Simulation summary

HfTiO4 (I41/a), O vacancy / r²SCAN with HSE06 band edges (remark: further charges may be stable) / trap level Et − Ev (2+/1+) 3.48 eV / trap depth Ec − Et (2+/1+) 1.49 eV / trap level Et − Ev (1+/0) 3.85 eV / trap depth Ec − Et (1+/0) 1.12 eV
C6H12N2O6P2Zn2 (011) (P2_1/c), a half layer of C termination above ONH3 / r²SCAN+rVV10 / surface energy per unit area 0.66 J m-2
Cu2 S2 Se2 Sn1 Zn1 (010) (Fmm2), Se termination above 2 Cu / r²SCAN / work function 5.58 eV
theta-aluminum(III) oxide (C2/m), magnesium–magnesium complex (Mg_Al–Mg_Al) / HSE06 / E_bind (EF at the VBM, isolated defects minus complex) 0.13 eV / E_bind (EF at midgap, isolated defects minus complex) -0.58 eV / E_bind (EF at the CBM, isolated defects minus complex) -0.58 eV / E_bind (neutral pair from neutral constituents, isolated defects minus complex) -0.01 eV